Calculated properties

r2SCAN+U gives Y2MnFeO6 (yttrium manganese iron oxide) (space group P2_1/c) a volumetric mass density of 5.64 g/cm³ and a formation energy with respect to competing phases of 5 meV atom⁻¹.